Simulation summary

At the MACE-MPA-0 (machine-learned potential) level, the orthorhombic In2GaSb3(0 1 0) surface (Imm2) (6.9-Å-thick slab) shows a surface energy of 0.40 J/m². At the PBEsol level, the (010) surface of YCN (C2/m) (5.6 Å film) (remark: doubtful: the gap is so narrow that the bands may be crossed or inverted) shows a calculated band gap of 0.03 eV. According to PBE+D3(BJ), zinc replacing lithium (Zn(Li)) (site 1 of 2) in tetragonal ordered Li0.8Na0.2F (I4/mmm) (on 1 of 20 sublattice sites) has a net spin moment of the cell of 1 μB and a largest spin moment on one atom of 0.399 μB. At the PBEsol level, the B2 CoFe(1 1 0) surface (5.9-Å-thick slab) shows a density of states within about 0.2 eV of the Fermi level of 0.729 states/eV per atom and a largest spin moment on one atom of 2.820 μB. At the PBE level, a neutral vacancy on the lutetium sublattice (V(Lu)) in rhombohedral RbLuOS (R3m) (28-atom supercell, referenced to the pure elements) (remark: doubtful) shows a defect formation energy of 7.86 eV. At the LDA level, the tetragonal CsRbFCl(1 1 0) surface (P4mm) (6.3-Å-thick slab) shows an electron affinity of 1.27 eV. According to TPSS, a sheet of 4H-SnS2 (P63mc) (3 layers) has an electron affinity of 5.29 eV. When SnS2 (P-3m1) is measured, the electron affinity is 4.16 eV (single crystal, 300 K, slight surface contamination, possible band bending, XPS and IPES). At the PBEsol level, indium replacing gallium (In(Ga)) in CuAu-I Ga0.5Al0.5As (on 1 of 8 sublattice sites) shows a lattice constant a of 4.031 Å, a lattice constant c of 5.691 Å, a mean distance from the doped site to its 4 nearest neighbours of 2.604 Å and a change in volume per atom of 1.357 %.